With HISS, we obtain for a C vacancy with added H near the interface of nitrided SiO2 on the polar faces of 4H-SiC (3.8 Å into the 4H-SiC from interface 1, the Si face, (0001), of 4H-SiC against nitrided SiO2) (remark: one site in one model; one charge is only metastable; the passivant doesn't stay bonded at the defect; the defect moves or rebonds away from this site; the same calculation in HSE06 missed its lab check) a position of the -1/-2 charge transition level relative to the valence-band maximum of 4H-SiC of 3.68 eV.